Computed values

[PBEsol] HfAgCuIn, (110) film, thickness ≈ 14 Å, Au substituted for the outermost Ag: average DOS within approximately ±0.2 eV of the Fermi level = 0.434 states/eV per atom
[PBEsol] ZrTiN (Pmn21), (100) surface, 6.3 Å film: average DOS within approximately ±0.2 eV of the Fermi level = 1.032 states/eV per atom
[PBEsol] SnHgS2(100) surface (No. 2), 3.7 Å slab: average DOS within approximately ±0.2 eV of the Fermi level = 0.258 states/eV per atom
[r2SCAN+SOC] PtAu3(110) surface (No. 47), 7.0 Å slab (remark: doubtful): average DOS within approximately ±0.2 eV of the Fermi level = 0.402 states/eV per atom
[PBEsol] Nb2Ru(11-20) surface (No. 164), 4.5 Å slab: average DOS within approximately ±0.2 eV of the Fermi level = 1.120 states/eV per atom
[HISS] Ta4Mo, (100) film, t_film ≈ 11 Å, surface ∥ parent {210}_cubic, outermost Ta → Ni: average DOS within approximately ±0.2 eV of the Fermi level = 0.702 states/eV per atom
[EV93] Zr3GeO(100) surface (No. 63), 3.5 Å slab: average DOS within approximately ±0.2 eV of the Fermi level = 0.613 states/eV per atom
[r2SCAN+SOC] SrZnGa2Sn (Imm2), (100) surface, 4.5 Å film (remark: doubtful): average DOS within approximately ±0.2 eV of the Fermi level = 0.486 states/eV per atom
[MS-PBEl] Mg6Ga2N(111) surface (No. 225), 19.8 Å slab: average DOS within approximately ±0.2 eV of the Fermi level = 0.393 states/eV per atom
[PBEsol] K2VBr6 (No. 225): average DOS within approximately ±0.2 eV of the Fermi level = 0.660 states/eV per atom, degree of spin polarisation around E_F = 100 %, G_Hill = 6.09 GPa, Hill Young's modulus E_H = 16.19 GPa, elastic constant C11 = 19.83 GPa, elastic constant C12 = 13.63 GPa
[SCAN+rVV10] RuIr4 (I4/m), (110) surface, 4.3 Å film: average DOS within approximately ±0.2 eV of the Fermi level = 1.892 states/eV per atom
[r2SCAN+SOC] TiTaNbRu3 (P4mm), (110) surface, 8.6 Å film (remark: doubtful): average DOS within approximately ±0.2 eV of the Fermi level = 0.839 states/eV per atom